Sc3Ru2Pt in P4/mmm by MACE-MPA-0 (machine-learned potential) -> lowest optical phonon at the zone centre (negative if imaginary) 84.92 cm⁻¹